Simulation summary

orthorhombic strontium magnesium germanide Sr<sub>3</sub>MgGe<sub>2</sub> (space group Ibam, no. 72), (011) surface, terminated by Ge over Sr by DFT-r2SCAN → occupied surface-state energy relative to the VBM 0.15 eV, energy separation of unfilled surface states below the conduction-band bottom 0.28 eV, azimuthally averaged tensile surface stress 0.1 N/m
trigonal GeSiO<sub>4</sub> (space group P3<sub>1</sub>21, no. 152), V<sub>O</sub> defect, Wyckoff position 6c at (0.11, 0.7, 0.28) by r2SCAN with HSE06 band edges (remark: further charges may be stable) → transition level (2+/0) above E<sub>v</sub> 2.52 eV, transition level (2+/0) below E<sub>c</sub> 3.99 eV